r2SCAN+rVV10 run on GaGeSe (R-3m) finished: energy of formation = -0.4 eV/atom
GGA-PBE run on Na2LuIO6 (Pc) finished: energy of formation = -1.6 eV/atom
r²SCAN run on tetragonal lithium thiophosphate (Li3PS4) (I-42m) finished: energy of formation = -1.1 eV/atom
r²SCAN run on orthorhombic NaKSe (Pnma) finished: energy of formation = -1.3 eV/atom
r2SCAN+rVV10 run on tetragonal zinc aluminum telluride (ZnAl2Te4) (I-4) finished: energy of formation = -0.6 eV/atom
r2SCAN+U+rVV10 run on tetragonal MnH2F4 (I4/mcm) finished: energy of formation = -2.2 eV/atom
r²SCAN run on tetragonal RhNiCo2 (I-4) finished: energy of formation = 0.0 eV/atom
r2SCAN+rVV10 run on K2SO3 (P-3m1) finished: energy of formation = -1.9 eV/atom; vs expt.: formation enthalpy -272 kcal/mol (298 K)
r²SCAN run on rhombohedral Ni17Y2 (R-3m) finished: energy of formation = -0.2 eV/atom
r²SCAN run on tetragonal CoMnCa2Si2 (P4/nmm) finished: energy of formation = -0.5 eV/atom
r²SCAN run on hexagonal LiSi2N3 (P61) finished: energy of formation = -1.3 eV/atom
r2SCAN+rVV10 run on tetragonal Ru2Nb4C (P4/mmm) finished: energy of formation = -0.3 eV/atom
r²SCAN run on NbN (P-62m) finished: energy of formation = -1.3 eV/atom; vs expt.: NbN (phase not stated): formation enthalpy -59 kcal/mol (298 K)
r²SCAN run on rhombohedral Al2Rh5Er3 (R-3m) finished: energy of formation = -1.0 eV/atom
HSEsol run on tetragonal GaAgSi2P4 (I-42m) finished: energy of formation = -0.2 eV/atom
r2SCAN+rVV10 run on NaCrON (I212121) finished: energy of formation = -1.3 eV/atom